First-principles data

Compound & Space group & Case & Method & Phosphorus–indium separation (3rd closest In atom neighbouring P or its initial position) [Å] & Radial force constant for the 3rd shortest P–In contact (counting In atoms neighbouring P or its unrelaxed site) [eV/Å²] & Phosphorus–indium separation for the 4th closest In in the combined coordination environment of P and its unrelaxed site [Å] & k_stretch(P–In) for the 4th closest In to P among those adjacent to it or to its initial site [eV/Å²] \\
\hline
bixbyite diindium trioxide & Ia-3, #206 & P_O center, charge +3, P relaxed off the site, like an interstitial beside a vacancy & DFT (r2SCAN) & 3.44 & 0.6 & 3.77 & 0.4 \\